Simulation summary

r²SCAN+D3(BJ) predicts that a sheet of HfTiVSe6 [Cm] (1 layer) has an enthalpy of formation of -1.10 eV atom⁻¹.
HSE06 gives LaUW2B8 [No. 38] (remark: doubtful: it includes the strain energy of another functional's geometry) an enthalpy of formation of -0.54 eV atom⁻¹.
PET-OMat-S (machine-learned potential) predicts that Bi2SSeTe [P21/m] (remark: doubtful: it includes the strain energy of another functional's geometry) has an enthalpy of formation of -0.31 eV atom⁻¹.
r²SCAN predicts that Ta3VPt8Ni4 [I222] has an enthalpy of formation of -0.58 eV atom⁻¹.
SevenNet-0+D3(BJ) (machine-learned potential) gives In2GaAlSe6 [No. 15] an enthalpy of formation of -0.62 eV atom⁻¹.
MACE-MPA-0 (machine-learned potential) gives Rb6AsBi [No. 187] an enthalpy of formation of -0.29 eV atom⁻¹.
r²SCAN predicts that CuAu5Ag2In6Sn2 [No. 42] has an enthalpy of formation of -0.12 eV atom⁻¹.
MS0 predicts that Hf2Zr3S7Se3 [No. 8] (remark: doubtful: it includes the strain energy of another functional's geometry) has an enthalpy of formation of -1.59 eV atom⁻¹.